Simulation summary

crystal & symmetry & system & expt. & functional & remark & mean electron effective mass [electron masses] \\
\hline
carbon dioxide phase III & - & - & - & rev-vdW-DF2 & - & 0.73 \\
TiAl$_2$BaO$_6$ & P4/mmm & in the unit cell of BaAl$_2$HfO$_6$ & - & DFT-PBEsol & - & 0.93 \\
ordered CuIn$_{0.5}$Al$_{0.5}$O$_2$ & P2/m & - & - & DFT-PBEsol & - & 0.57 \\
ordered Hf$_{0.75}$Zr$_{0.25}$S$_2$ & R$\bar{3}$m & - & - & rev-vdW-DF2 & - & 0.44 \\
C2Cl4N3P & Cmcm & -1% uniaxial strain along [001] & - & DFT (LDA) & doubtful & 6.00 \\
AuBa$_2$P & R3m & - & - & DFT-r2SCAN & - & 0.44 \\
Si$_2$H$_7$NS & Cc & - & - & SCAN & - & 0.69 \\
wurtzite gallium monoarsenide & - & (11$\bar{2}$0) biaxial strain, ε = +1.5% & unstrained GaAs (zincblende, F-43m): electron mass 0.068 m_e (300 K) & DFT-HSE06 & - & 0.06 \\
YSc3In2N6 & Amm2 & -2.4% biaxial strain in the (001) plane & - & vdW-DF-cx & doubtful & 0.35 \\
CdCu$_2$SiS$_2$Te$_2$ & C2 & - & - & DFT-PBEsol & - & 0.11 \\
magnesium monosulfide & P6$_3$mc & - & - & DFT (LDA) & - & 0.24 \\
C$_{16}$H$_{14}$IN$_3$S$_2$ & P1 & under 4.5 GPa & - & HSE06+D3(BJ) & - & 2.19 \\
Rb$_2$KCs$_3$O$_6$ & Imm2 & (001) biaxial strain, ε = +2.4% & - & DFT-PBEsol & - & 0.60 \\
Mg2C3 & Pnnm & -2% biaxial strain in the (001) plane & - & rSCAN & - & 0.47 \\
TiSHI & R3m & - & - & r2SCAN+D3(BJ) & - & 1.29 \\
Nb$_2$La$_2$PbO$_9$ & I4/mmm & - & - & rMS-RPBEl & - & 0.45 \\
B$_6$As$_5$Sb & Pm & (100) biaxial strain, ε = -2% & - & DFT-r2SCAN & - & 0.30 \\
ordered Ga$_{0.5}$Al$_{0.5}$Se & P$\bar{6}$m2 & under biaxial strain of -3% in the (0001) plane, other dimensions fixed & - & PBEsol+D3(BJ) & - & 0.54 \\
MnGe$_7$SeTe$_7$ & Cm & - & - & DFT-PBEsol & doubtful: the gap is so narrow that the bands may be inverted & 0.82 \\
La$_2$CI$_2$ & P$\bar{3}$m1 & - & - & BEEF-vdW & - & 0.66 \\
AlKSTe & I2$_1$2$_1$2$_1$ & in the unit cell of AgAlSTe & - & DFT-HSE06 & - & 0.41 \\
monofluorosilane & P2$_1$/c & sheared by +0.75% between the [001] and [010] axes & - & HSE06+D3 & - & 0.98 \\
zincblende beryllium monosulfide & - & (111) biaxial strain, ε = -1.5% & - & DFT-PBEsol & - & 0.35 \\
Al$_2$Bi$_2$BaO$_7$ & R32 & - & - & DFT-PBEsol & - & 0.86 \\
InGaO$_3$ & R3m & - & - & DFT-PBEsol & - & 0.12 \\
InCs$_2$F$_5$ & P4/mmm & - & - & DFT-PBEsol & - & 0.60 \\
BaC2 & C2/m & - & - & DFT-r2SCAN & - & 0.57 \\
C$_2$H$_9$N$_4$Te$_4$P & Cc & - & - & DFT (LDA) & - & 0.99 \\
LaYO2Te & I4mm & -2.4% biaxial strain in the (001) plane, other dimensions held & - & DFT-r2SCAN & - & 4.88 \\
Cd$_3$BeMg$_2$Se$_6$ & P3m1 & - & - & LMBJ & - & 0.24 \\
BeMg$_5$SSe$_5$ & R3 & - & - & DFT-HSE06 & - & 0.21 \\
ordered Cd$_{0.75}$Zn$_{0.25}$S & P$\bar{4}$3m & - & - & DFT-HSE06 & - & 0.18 \\